compound  symmetry  system  method  remark  result
Ga2S2Te  I41md  -  HSEsol  -  computed maximum gap around the Fermi energy 3.009 eV; computed electronic gap between occupied and empty levels 3.009 eV
Rh2Pd13  P-1  -  DFT (PBEsol)  -  length of lattice vector a 4.730 angstrom; lattice parameter b 6.111 angstrom; lattice parameter c 8.190 angstrom
CsAuTeSe2  C2/c  (001) surface, 7.3 Å film  PBEsol+D3  doubtful: it includes the strain energy of another functional's geometry  surface energy per unit area 0.26 J m-2
Rh5CoAl4  -  (110) film, film thickness ~8 Å  HSE06 hybrid DFT  -  magnetic moment per atom 0.31 μB per atom
Ti2IrCo2PtAl2  P-4m2  Va_Ir× defect, 32-atom host supercell  MS-B86bl  -  electronic density of states near the Fermi level (within about 0.4 eV) 0.326 states/eV per atom; spin polarisation of the electronic states near the Fermi level 79.01 %; cell spin magnetic moment 9 μ_B; largest local spin magnetic moment μ_spin 1.409 μ_B
K3BiO4  P-1  (100) surface, d_slab = 12.1 Å  DFT-LDA  -  VBM depth below vacuum 4.49 eV
In3Al2AsSb4  C2  Si substituting for Sb (site 3 of 4), 1 in 12  DFT-LDA  doubtful: it includes the strain energy of another functional's geometry  substitution energy 1.16 eV
Ti5Se4  I4/m  Te_Se defect, 1 out of 12  r2SCAN meta-GGA  -  electronic density of states near the Fermi level (within about 0.4 eV) 0.752 states/eV per atom
Heusler YAu2In  Fm-3m  -  DFT-LDA  -  computed bandgap 0.00 eV
LaIrSn  P31m  -  r2SCAN meta-GGA  -  electronic density of states near the Fermi level (within about 0.4 eV) 0.548 states/eV per atom
PtNi3  Cmmm  Ni_Pt× defect, 32-atom supercell, Ni-rich conditions  GAM  doubtful: it includes the strain energy of another functional's geometry  E_form -0.03 eV
Zr5C4N  Immm  Va_C× defect (site 2 of 2), 30-atom host supercell  OFR2  -  electronic density of states near the Fermi level (within about 0.4 eV) 0.211 states/eV per atom
ordered Ga0.5Al0.5As0.5Sb0.5  Pmc21  -  BEEF-vdW  doubtful: the gap is so narrow that the bands may be inverted  average electron effective mass 0.05 mₑ
VNi2Te3  P21/m  sheet, N = 2 layers  rVV10  -  electronic density of states near the Fermi level (within about 0.2 eV) 0.680 states/eV per atom
fluorite-type platinum dialuminide  Fm-3m  vanadium-on-Pt substitution, 1 out of 8  SCAN  doubtful: it includes the strain energy of another functional's geometry  substitution energy 5.35 eV
HfTaC2  R-3m  Ta_Hf× defect, 28-atom host supercell, chemical potentials taken from the elemental phases  WC  doubtful: it includes the strain energy of another functional's geometry  E_form 0.86 eV
IrAuSn4  P4/mmm  (101) surface, d_slab = 11.3 Å  DFT (PBEsol)  -  work function 4.20 eV
VMn2Al5  I4/mmm  (100) surface, d_slab = 5.7 Å  PBEsol+DMFT  -  maximum dynamically screened moment of a d shell in the paramagnetic state 3.059 μ_B; largest instantaneous d-electron local moment 3.294 μ_B
YSc2Al6  P6/mmm  (10-10) surface, d_slab = 13.4 Å  r2SCAN+SOC  -  electronic density of states near the Fermi level (within about 0.2 eV) 0.506 states/eV per atom
Ti2Ru4Ni2AlSi3  I4mm  -  DFT (PBEsol)  -  electronic density of states near the Fermi level (within about 0.4 eV) 0.511 states/eV per atom
CaCo4Sn6  I-42m  -  HSE06 hybrid DFT  -  computed bandgap 0.00 eV
Fe2Pt3Al  Cmmm  -  vdW-DF-C09  -  magnetic moment per atom 1.08 μB per atom
ordered In0.5Al0.5S  I4/mcm  (100) surface, d_slab = 3.9 Å  r2SCAN+D4  -  surface energy per unit area 0.40 J m-2
In2Al3O8  C2/m  -  MACE-MPA-0 (machine-learned potential)  -  ΔEf -2.44 eV/atom
CuB4O7 (copper tetraborate)  Cmcm  -  SOGGA  -  largest local spin magnetic moment μ_spin 0.649 μ_B
ordered PtSe1.4S0.2Te0.4  P1  middle impurity pair  DFT-LDA  doubtful: it includes the strain energy of another functional's geometry  pair interaction energy (negative = attractive) -0.001 eV
Hf2GeSiO8  Cmmm  neutral H interstitial, 24-atom cell, from the pure elements  MACE-MPA-0 (machine-learned potential)  -  E_form -0.19 eV
V14MoIr  P4/mmm  Ir_V× defect (site 2 of 5), 32-atom host supercell  HSE06 hybrid DFT  -  electronic density of states near the Fermi level (within about 0.4 eV) 0.912 states/eV per atom
IrO2  P42/mnm  -  N12  -  electronic density of states near the Fermi level (within about 0.4 eV) 0.497 states/eV per atom
FrCrSe2  R-3m  -  HSE06 hybrid DFT  doubtful: it includes the strain energy of another functional's geometry  ΔEf -0.97 eV/atom
α-trizinc diphosphide  P42/nmc  W_Zn defect (site 1 of 3), 1 out of 24  r2SCAN meta-GGA  -  length of lattice vector a 8.039 angstrom; lattice parameter c 11.27 angstrom; average distance from the dopant site to its 3 nearest neighbors 2.376 angstrom; volume change per atom -0.358 %
Fe6In2B  P-62m  -  HSE06 hybrid DFT  -  ΔEf 0.06 eV/atom